Computed values

According to r2SCAN meta-GGA, ErTiO₃Cl (space group C2/m) has a density of 5.66 g/cm³ and an energy above competing phases of -17 meV/atom.
At the a fit to the RPA's screening (on r2SCAN's bands) level, Bi₃InS₆ (space group P2₁/m) shows an inverse range of the screening of 1.21 Å⁻¹.
At the r2SCAN, against HSE06's band edges level, the Pd_Ti defect in La₂Ti₂O₇ (space group P2₁) shows a defect's donor level, below the conduction-band bottom of 3.49 eV, a defect's acceptor level, above the valence-band top of 2.65 eV and a defect's deepest level, from the nearer band edge of 1.84 eV.
At the HSE06 hybrid DFT level, BaGe₄O₉ (space group P321) shows a magnetic moment of 0.00 μB per atom.
According to r2SCAN meta-GGA, ZrTa₂B₄ (015) (space group Immm) has a surface energy of 3.22 J/m².
At the r2SCAN meta-GGA level, BaSrO₂ (space group R3̄m) shows a volume of 19.1 Å³ per atom.
According to RPBE, ScHf₅N₄ (space group C2/m) has an adsorption energy of H by RPBE of -0.83 eV.
At the r2SCAN meta-GGA level, Dy₃Au₃As₄ (space group I4̄3d) shows a formation energy of -0.96 eV per atom.
According to r2SCAN+rVV10, chalcopyrite CdSiAs₂ has an energy of the cheapest swap of two unlike atoms of 1.84 eV.
According to r2SCAN meta-GGA, MgRuGa (space group Cmcm) has a magnetic moment of 0.00 μB per atom.
At the r2SCAN meta-GGA level, HoCu₄Cd (space group F4̄3m) shows a formation energy of -0.27 eV per atom.
According to the study of adsorption in HSE06+D4 (starting from r2SCAN+rVV10's structures), LiTbS₂ (0001) (space group R3̄m) has an adsorption energy of CO by HSE06+D4 of -0.34 eV.
At the r2SCAN meta-GGA level, rock-salt CaTe (space group Fm-3m) shows a density of 4.28 g/cm³, an energy above competing phases of -1004 meV/atom and a cohesive energy of 4.10 eV/atom. In the lab, CaTe (Fm-3m) shows a density of 4.33 g/cm³ (B1) and a cohesive energy of 662 kJ/mol, or 3.43 eV per atom (heats of formation).
According to r2SCAN meta-GGA, Ti₅Ge₄ (space group Pnma) has a bulk modulus of 138 GPa.
At the r2SCAN meta-GGA level, Ba₂Mg₁₇ (space group R3̄m) shows a shear modulus of 22 GPa and a Young's modulus of 55 GPa.
According to an optimally tuned hybrid (PBE-based), Ag₂GaBSe₄ (space group I4̄) has a tuned share of exact exchange at short range of 29.7 % and a spread of the Wannier function that it's tuned on of 2.43 Å².